Computed values

Crystal & Space group & Functional & Formation energy from the elements [eV per atom] \\
\hline
orthorhombic Al2 La2 Sn1 & Cmcm & r2SCAN & -0.69 \\